Computed values

r²SCAN+rVV10 gives the (110) surface of ZnTiN2 (space group Pna21) an ionization energy of 4.9 eV.

r²SCAN gives MoRu2 (space group C2/m) a magnetization M of 0.0 μB/atom.